Computed values

RhS2 [Pnma] by r2SCAN shifted to the HSE06 gap => refractive index na at 589 nm 4.79, refractive index n along [010] at λ = 589 nm 4.67, refractive index along the c axis at 589 nm 4.27
monoclinic Ta2RuPt [C2/m] by DFT (r2SCAN) => occupation n_5d per Ta atom 3.9, occupied Ta 5d band center relative to the Fermi level -2.90 eV, occupation n_4d per Ru atom 7.3, occupied Ru 4d band center relative to the Fermi level -2.90 eV, occupation n_5d per Pt atom 8.8, occupied Pt 5d band center relative to the Fermi level -4.43 eV